DFT results

homogeneous gas-phase protolytic reaction between NbF5 and PH3 producing Nb(PH2)F4 and HF / transition-state theory with Eckart tunneling on ωB97M-V//ωB97X-D3(BJ) (remark: this method missed its lab check on rates) / log10 of the per-collision reaction probability at 100 °C in the high-pressure limit: -21.3 / log10 of the per-collision reaction probability at 200 °C in the high-pressure limit: -17.6 / log10 of the per-collision reaction probability at 300 °C in the high-pressure limit: -15.2 / log10 of the per-collision reaction probability at 400 °C in the high-pressure limit: -13.5
the gas-phase abstraction Cu(dmap)2 + OH → Cu(CH3N(CH2)CH2CH(CH3)O)(dmap) + H2O, dmap: 1-dimethylamino-2-propoxide / transition-state theory with Eckart tunneling on ωB97M-V//ωB97X-D3(BJ) (remark: not checked against measurements; spin-contaminated; overstated, as the saddle lies below the reactants) / log10 of the per-collision reaction probability at 100 °C in the high-pressure limit: -3.1 / log10 of the per-collision reaction probability at 200 °C in the high-pressure limit: -3.5 / log10 of the per-collision reaction probability at 300 °C in the high-pressure limit: -3.8 / log10 of the per-collision reaction probability at 400 °C in the high-pressure limit: -3.9